crystal; symmetry; case; functional; result; lab value
AgAuI2; P3_221, trigonal; -; HSE06; computed electronic band gap 3.0 eV; -
BaCoSe2; C2/c; -; r²SCAN+rVV10; computed direct gap Eg^dir 1.06 eV; -
Zr2Au; I4/mmm; -; PBE; "shear modulus of elasticity 45 GPa; Young's modulus 119 GPa"; -
triclinic CuWO4; -; -; PBEsol; ΔEf -1.6 eV per atom; formation enthalpy -1105 kJ/mol (298 K)
NaBiMo2O8; I-4, tetragonal; -; HSE06; computed direct gap Eg^dir 4.21 eV; -
CaEuAs2; P6_3/mmc, hexagonal; -; r2SCAN; "largest site-resolved magnetic moment 6.73 Bohr magnetons; μ_0M_s 0.00 T; absolute spin polarisation at the Fermi level 0.0 %; energy gain of the FM state over the most stable alternative spin configuration -7 meV per magnetic atom"; -
YPO4; F-43m; -; r2SCAN; net spin moment 0.0 μB per atom; -
MnCo; Pm-3m; double counting: fixed, kelvin: 600; PBEsol+DMFT at 600 K with a fixed double counting; "relative DMFT spectral weight of the magnetic ions at the poorer gap edge (taken as 0 for no gap or a gap set by a wide band) 0.0 %; DMFT average long-lived local moment per Mn atom 3.2 Bohr magnetons"; -